DFT results

| Crystal | Symmetry | Case | Functional | Remark | Result |
|---|---|---|---|---|---|
| TlGeI₃ | Pnma | Mg(Tl), 1 in every 8 substituted | DFT (r2SCAN) | - | computed largest energy gap near the Fermi level 2.167 eV; computed ε(lowest unoccupied) − ε(highest occupied) 0.000 eV |
| W₃Se₂Te₄ | P3m1 | Ta(W) (site 2 of 3), 1 in every 12 substituted | rVV10 | doubtful | computed largest energy gap near the Fermi level 0.442 eV |
| ilmenite NiTiO₃ | - | Bi(Ti), doped with 7.14% bismuth | DFT-PBEsol | not the ground state | computed largest energy gap near the Fermi level 0.353 eV; computed ε(lowest unoccupied) − ε(highest occupied) 0.059 eV |
| AgNCO | R3m | V(N)[0], calculated in a cell of 32 atoms | hybrid DFT (HSE06) | - | computed largest energy gap near the Fermi level 2.992 eV; computed ε(lowest unoccupied) − ε(highest occupied) 0.000 eV; total magnetic moment per cell 0.996 Bohr magnetons; largest local spin magnetic moment μ_spin 0.214 Bohr magnetons |
| Pb₆S₄SeTe | Cm | - | r²SCAN+rVV10 | - | computed largest energy gap near the Fermi level 1.113 eV; computed ε(lowest unoccupied) − ε(highest occupied) 1.113 eV |
| Ca2HfPbO6 | P21/c | N substituting for O (site 1 of 3), 1 in 24 | hybrid DFT (HSE06) | - | computed largest energy gap near the Fermi level 2.462 eV; computed ε(lowest unoccupied) − ε(highest occupied) 2.462 eV; total magnetic moment per cell 1 Bohr magnetons; largest local spin magnetic moment μ_spin 0.752 Bohr magnetons |
| GaAl₃As₂P₂ | Pm | V(Ga)[0], calculated in a cell of 32 atoms | PBEsol+D3(BJ) | doubtful: the moment doesn't fit the electron count, so bands are partly filled on this k-mesh | computed largest energy gap near the Fermi level 1.026 eV; computed ε(lowest unoccupied) − ε(highest occupied) 0.000 eV |
| Cd3Zn2S5 | R3m | P substituting for S (site 5 of 5), 5% P | hybrid DFT (HSE06) | - | computed largest energy gap near the Fermi level 2.298 eV; computed ε(lowest unoccupied) − ε(highest occupied) 0.000 eV |
| InVO₄-V | - | - | DD-RSH-CAM | - | computed largest energy gap near the Fermi level 4.105 eV; computed ε(lowest unoccupied) − ε(highest occupied) 4.105 eV |
| La₅LuO₉ | P3m1 | V(O)[0] (site 1 of 9), calculated in a cell of 45 atoms | DFT-PBEsol | - | computed largest energy gap near the Fermi level 2.776 eV; computed ε(lowest unoccupied) − ε(highest occupied) 0.722 eV |
| Cd₂STe | R3m | Cd(Te)[0] (site 2 of 4), calculated in a cell of 48 atoms | r²SCAN0 | doubtful: the moment doesn't fit the electron count, so bands are partly filled on this k-mesh | computed largest energy gap near the Fermi level 0.522 eV; computed ε(lowest unoccupied) − ε(highest occupied) 0.000 eV; total magnetic moment per cell 1.5 Bohr magnetons; largest local spin magnetic moment μ_spin 0.193 Bohr magnetons |
| Ga2SSe2 | Imm2 | neutral Se vacancy, 45-atom cell | GW (G0W0 from r²SCAN) | - | computed largest energy gap near the Fermi level 2.640 eV; computed ε(lowest unoccupied) − ε(highest occupied) 2.640 eV |